compound  symmetry  system  method  remark  result
monoclinic SnSiO4  C2  +3% [001] uniaxial strain  PBEsol  -  a-axis lattice constant 5.275 Å; cell length b 9.194 Å; unit-cell edge length c 9.173 Å; mass density 3.148 g/cm^3; average nearest-neighbor distance ⟨dNN⟩ 1.702 Å; distance from tin to the closest atom in its first coordination shell 1.921 Å
rhombohedral AgNO3 (silver(I) nitrate)  R3m  -  PBE  doubtful  orientationally averaged effective hole mass (harmonic average) 2.391 m₀
monoclinic titanium iridium silicide (Ti3IrSi4)  Pm  biaxially strained by -1% in the (001) plane  MACE-MPA-0 (machine-learned potential)  -  E_strain 1.736 meV per atom; direction-averaged in-plane stress σip (positive for tension) -1.951 GPa
trigonal indium gallium phosphide (InGa2P3)  P3m1  -  PBE  -  lowest zone-centre optic mode frequency (negative when imaginary) 57.21 cm⁻¹
cubic intermetallic NiPt  Pm-3m  pressurized to 1.5 GPa  SevenNet-0 (machine-learned potential)  -  average volume per atom 13 Å3/atom
trigonal tin germanide (SnGe)  P3m1  biaxially strained by -2.4% in the (0001) plane  PBEsol  -  average volume per atom 28 Å3/atom
monoclinic Sn4S3Se5  Cm  -  HSEsol  -  calculated direct band gap 1.340 eV
tetragonal cadmium zinc sulfide (CdZnS2)  P-4m2  -  PBEsol  -  E_f -0.7 eV/atom
hexagonal zirconium aluminum carbide (Zr2Al3C4)  P63/mmc  biaxially strained by +2% in the (11-20) plane  PBE  -  out-of-plane strain normal to (11-20) -0.925 %
orthorhombic intermetallic Fe2Pt3Ni3  Cmmm  +3% [010] uniaxial strain  revTPSS  -  DOS near EF (about ±0.2 eV) 0.746 states/eV per atom; spin polarization ratio near the Fermi energy -56.14 %; largest single-site spin moment (m_max) 3.192 Bohr magnetons
monoclinic KInP2S7  C2  biaxially strained by +3% in the (010) plane  RPBE+D3  -  electron effective mass 1.13 m₀
trigonal Zn2SeTe  P3m1  -  revPBE  -  electron effective mass 0.09 m₀
tetragonal intermetallic NiAl2  I4/mmm  biaxially strained by +0.5% in the (001) plane  RPBE  -  average volume per atom 14 Å3/atom
cubic C (carbon)  Ia-3  biaxially strained by -2.4% in the (110) plane  r2SCAN  doubtful  E_strain 24.98 meV per atom
monoclinic VCl2 (vanadium dichloride)  C2/m  -  r2SCAN+rVV10  -  largest single-site spin moment (m_max) 2.425 Bohr magnetons
orthorhombic strontium palladium oxide (Sr2PdO3)  Immm  -  r2SCAN  -  lowest zone-centre optic mode frequency (negative when imaginary) -90.18 cm⁻¹